Simulation summary

Compound	Space group	Theory	Remark	Alloy formation enthalpy from the Fm$\bar{3}$m parent compounds PbS and PbTe [meV atom⁻¹]
Pb$_{4}$Te$_{3}$S	Pm$\bar{3}$m	PET-OMat-S (machine-learned potential)	doubtful: the cell and its end members may not have kept one structure	50.20
Pb4TeS3	Pm-3m	HSE06	doubtful: it includes the strain energy of another functional's geometry	76.39